Computed values

K2RaPb4 in C2/c, monoclinic
functional: r2SCAN
average Bader volume of K: 25.3 Å^3
average Bader volume of Ra: 36.6 Å^3
average Bader volume of Pb: 47.1 Å^3

Hf2RuAu3 in P4mm, tetragonal
functional: r2SCAN
modulus of elasticity in shear: 66.2 GPa
Young modulus: 177 GPa
Poisson ratio (ν): 0.34
ρ_calc: 16.3 g/cm^3
inverse volume compressibility: 181 GPa
A^U: 1.6